We ran transition-state theory on ωB97M-V//r²SCAN+rVV10 on the reaction C6H4N3* + H* → benzotriazole at a full inhibitor layer of benzotriazole (bound by benzotriazole + OH* → C6H4N3* + H2O; 4.2 per nm²) on amorphous HfO2 with 6.7 OH per nm² (1.19 nm² cell) (remark: r2SCAN+rVV10 missed its lab check on layers' densities and losses; one patch of a glass that a learned potential made; the loss may only thin the layer) and found that its log10 of the net rate per site in s⁻¹ at 150 °C, for this reaction in the absence of competing ones is 2.2, its log10 of the net rate per site in s⁻¹ at 250 °C, for this reaction in the absence of competing ones is 5.0, its log10 of the net rate per site in s⁻¹ at 350 °C, for this reaction in the absence of competing ones is 6.9 and its log10 of the net rate per site in s⁻¹ at 450 °C, for this reaction in the absence of competing ones is 8.2.
When the reaction [C5H7O2]* + Mo(CO)6 → [C5H7O2]Mo(CO)5* + CO at a full inhibitor layer of acetylacetone (enol) (bound by Hacac → C5H7O2* + ½ H2; 3.4 per nm²), less one molecule per cell, on pristine (100) surface of TiN (1.78 nm² cell, gas at 10 Pa) is calculated with transition-state theory on optB88-vdW//r²SCAN+rVV10 (remark: not checked against measurements; from a constrained structure, not a true saddle; the final products' energy is unknown; with estimated vibrations), the log10 of the net rate per site in s⁻¹ at 150 °C, for this reaction in the absence of competing ones is -23.8, the log10 of the net rate per site in s⁻¹ at 250 °C, for this reaction in the absence of competing ones is -19.6 and the log10 of the net rate per site in s⁻¹ at 350 °C, for this reaction in the absence of competing ones is -16.8.
When the reaction MoOCl(μ-O)* + H2 → MoHO(μ-O)* + HCl on Si(100)-(2×1), with one H on each dimer atom, carrying the product of Si-H* + MoO2Cl2 → Si-MoO2Cl* + HCl (with one of its O inserted into a bond of the surface) (1.18 nm² cell, gas at 10 Pa) is calculated with transition-state theory on rev-vdW-DF2//r²SCAN+rVV10 (remark: not checked against measurements; a barrierless path may exist; a lower path may exist; a spin crossing wasn't calculated; a structure isn't fully relaxed; the precursor's own reaction is doubtful), the log10 of the reaction probability at 250 °C is -15.4.
We ran transition-state theory on rev-vdW-DF2//r²SCAN+rVV10 on the reaction [C12H28NSi]* + Ru(EtCp)2 → EtCp* + [C12H28NSi]Ru(EtCp)* (Ru(EtCp)2 = bis(ethylcyclopentadienyl)ruthenium) at a full inhibitor layer of (dimethylamino)dimethyl(octyl)silane (bound by SiMe2(nOct)(NMe2) → SiC12H28N* + ½ H2; 1.9 per nm²), less one molecule per cell, on clean Ru(0001) (1.57 nm² cell, gas at 10 Pa) (remark: not checked against measurements; a structure isn't fully relaxed; from a constrained structure, not a true saddle; the final products' energy is unknown; the reference layer relaxed to a lower form; with estimated vibrations) and found that its log10 of the net rate per site in s⁻¹ at 150 °C, for this reaction in the absence of competing ones is -36.9, its log10 of the net rate per site in s⁻¹ at 250 °C, for this reaction in the absence of competing ones is -30.2 and its log10 of the net rate per site in s⁻¹ at 350 °C, for this reaction in the absence of competing ones is -25.5.